DFT results

## Pt-Sn compound PtSn (space group Pm-3m, No. 221), (221)-oriented surface
r2SCAN+rVV10 results
remark: perhaps lowered by a distortion
surface energy per unit area: 0.16 J m-2

## CaCu5-type ThNi5, (11-20)-oriented surface
r²SCAN results
surface energy per unit area: 2.17 J m-2

## Pb2Y15In15O48 (lead yttrium indium oxide) (space group P1, No. 1), (111)-oriented surface
r²SCAN results
surface energy per unit area: 1.25 J m-2

## HfTa3Co2 (space group Fmm2), (011) surface, no spin
r²SCAN results
surface energy per unit area: 2.78 J m-2

## BiBO3 (space group P2_12_12_1, No. 19), (101)-oriented surface
r²SCAN results
surface energy per unit area: 0.53 J m-2

## Zr-Co-Ga-Al compound ZrCo2GaAl4 (space group I4/mmm, No. 139), (116)-oriented surface
r²SCAN results
surface energy per unit area: 1.85 J m-2

## KSr2NF2 (space group P-3m1, No. 164), (01-13)-oriented surface
r²SCAN results
surface energy per unit area: 0.50 J m-2

## Zr3Nb2Ga3C (zirconium niobium gallium carbide) (space group P6_3/mcm, No. 193), (11-20)-oriented surface
r²SCAN results
surface energy per unit area: 2.04 J m-2